At the HSE06 level, B2 TlCl shows a calculated minimum direct energy gap of 2.73 eV. In experiments on it, the smallest direct gap is 3.41 eV (CsCl structure, 4.2 K, X6+ to X6-).

At the HSE06 with charge correction, with the valence edge from PBE+U shifted to HSE06 level, the barium–phosphorus complex in 10 nm thick Ga₁₉In₁₇N₃₆ shows a defect energy level relative to the valence band maximum of 1.549 eV.

According to VASP (mBJ), GaInSb₂ with +1.1% applied strain has a band-to-band radiative recombination coefficient B of 0.119 10⁻¹⁰ cm³/s, a log10 of the direct hhe Auger coefficient of -26.15 cm⁶/s and a min(ΔEΓX, ΔEΓL) of 0.380 eV.

According to r2SCAN+rVV10, a (10-13) slab of PbBr₂ in P-3m1 (remark: perhaps lowered by a distortion) has a γ_surf of 0.18 J/m^2.

According to PBE, a (001) slab of SrY₄In₅ in P4/mmm has a γ_surf of 0.71 J/m^2.

At the HSE06+D3 level, IrSeI in F-43m shows a calculated minimum direct energy gap of 2.06 eV, a ρ of 8.66 g/cm³ and an energy relative to competing phases of 70 meV atom⁻¹.

At the DFT code (PBEsol) level, TiN: the TiN(001) surface with 2 O, 1 W and 3 H added, structure a3b458 shows a net change in energy since the start of 1.01 eV.

According to r2SCAN, Li2Ba3P2 in R-3m has a ρ of 3.60 g/cm³ and an atomisation energy per atom of 3.20 eV per atom.

According to r2SCAN+rVV10, the (10-1) surface of CsSiN2H in Cm has a γ_surf of 0.25 J/m^2.

At the r2SCAN level, MgZn₂N₂ in Pmna shows a calculated band gap Eg of 0.41 eV.

At the r2SCAN level, cubic perovskite TlCdF₃ shows a volume per atom of 17.1 Å³ per atom.

According to r2SCAN+rVV10, NbS2Cl2 in P-1 has a formation energy of -1.28 eV per atom.

According to vdW-DF3-opt2, CsRbF in P-3m1 has a formation energy of -1.78 eV per atom.

At the r2SCAN level, CaTh₂Cu₃Si₃ in P-6m2 shows a formation energy of -0.63 eV per atom.

According to r2SCAN, Eu₂SF₂ in P-3m1 has a volume per atom of 20.0 Å³ per atom.

According to r2SCAN+rVV10, CsCaPO4 in P63 has a net magnetic moment μ of 0.00 μ_B/atom.

At the PBE level, a (001) slab of CsIr₂P₂ in I4/mmm shows a γ_surf of 0.24 J/m^2.

According to r2SCAN+rVV10, a (001) slab of LiGaI₂ in P2₁/m has a γ_surf of 0.07 J/m^2.

According to VASP (PBEsol), SnSe co-doped with 10^19.6 cm⁻³ Na and 10^20 cm⁻³ Pb and grown at 550 °C with an anion share of 1 has a log₁₀ of the free-hole density nh in cm⁻³ of 20.25, a log₁₀(compensating charge density/cm⁻³) of 14.2, a log₁₀(solubility/cm⁻³) of 20.70 and a thermodynamic supersaturation of -0.252 eV.

At the r2SCAN+rVV10 level, CuAlSiSe4 in I-4 shows a volume per atom of 22.2 Å³ per atom.

According to PBE, Ba2Mo3ReP4 in P42/mcm has a volume per atom of 20.9 Å³ per atom.

At the HSE06 level, In2TeSe4 in I4/m shows a calculated band gap Eg of 2.05 eV.

According to BEEF-vdW, PaAl4 in I4/mmm has a ρ of 5.79 g/cm³ and a DOS(EF) of 1.26 per eV per atom.

According to r2SCAN, sulvanite-type Cu₃NbSe₄ has a formation energy of -0.61 eV per atom.